Formula  System  Method  Remark  Result
clean TiN(100) surface  reaction [C3H7O]* + MoCl5 → Cl* + [C3H7O]MoCl4 at a full inhibitor layer of isopropanol (bound by iPrOH → C3H7O* + ½ H2; 5.0 per nm²), 1.78 nm² cell, gas at 10 Pa  transition-state theory on r²SCAN+rVV10  not checked against measurements; each molecule is taken to wait as the bound ion; from a constrained structure, not a true saddle; the adsorbed precursor is ionized, so this holds only at about one per cell; with estimated vibrations  log10 of the prefactor of the reaction from the adsorbed state in s⁻¹ (400 °C) 10.8; log10 of the rate constant of the reaction from the adsorbed state in s⁻¹ (400 °C) -8.8
(2×1)-O/W(110) with 1/2 ML of O at 3-fold sites  reaction C4H9S* → C4H8 + S* + H* at a full inhibitor layer of butanethiol (bound by BuSH → C4H9S* + ½ H2; 5.3 per nm²), 1.70 nm² cell  r²SCAN+rVV10  -  length of the new H-O bond in the product 0.97 Å